Simulation summary

crystal	symmetry	system	theory	remark	result
tetragonal La2CdZnAs2O2	No. 115	V_La⁰, 32-atom cell, from the pure elements	DFT-HSE06	doubtful: it includes the strain energy of another functional's geometry	E_form 9.07 eV
CN	Pnnm	B substituting for C, 1 in 16	optB88-vdW	doubtful: it includes the strain energy of another functional's geometry	substitution energy -2.05 eV
trigonal Au6CuInSn8	No. 164	Au_i⁰, 48-atom cell	optB88-vdW	-	D(E) averaged from about 0.4 eV below to about 0.4 eV above EF 0.364 states/eV per atom
C15 NbCo2	Fd-3m	Rh substituting for Nb, 1 in 8	v2-sregTM	-	spin polarization near the Fermi level -14.92 %; maximum local spin moment 1.323 Bohr magnetons
tetragonal RbNa2TaSe4	No. 121	(100)-oriented surface, 7.5 Å film	r2SCAN+D3(BJ)	-	surface formation energy 0.30 J m-2
hexagonal Ca2VIr3	No. 194	v_V⁰, 36-atom cell	AM05	-	D(E) averaged from about 0.4 eV below to about 0.4 eV above EF 0.743 states/eV per atom
tetragonal MnCo2Al3	No. 123	(110)-oriented surface, 6.0 Å film	HSE12s	-	D(E) averaged from about 0.2 eV below to about 0.2 eV above EF 0.291 states/eV per atom; spin polarization near the Fermi level -27.68 %; maximum local spin moment 4.166 Bohr magnetons
orthorhombic TiHf6Zr2	No. 38	-	AM05	-	D(E) averaged from about 0.4 eV below to about 0.4 eV above EF 0.988 states/eV per atom; ΔE_mix vs. P6/mmm TiZr8 and P6/mmm TiHf8 -11.09 meV atom⁻¹